DFT results

Al1 N1, Al-site vacancy neighboring a Hf atom occupying an Al lattice site (V_Al–Hf_Al), charge 0, spin 1, about Cs symmetry, nucleus: Al with 4 N at 1.87 to 1.89 Å, 1.87 Å from the atom with the most spin, mean of 2 alike, the higher in isotropic coupling's size of 2 such
functional: DD-PBE0 on HSE06 geometries
remark: the isotropic part lacks core polarization
isotropic ²⁷Al hyperfine coupling a: -14.8 MHz
axial ²⁷Al hyperfine coupling b (A∥ = a + 2b): 0.56 MHz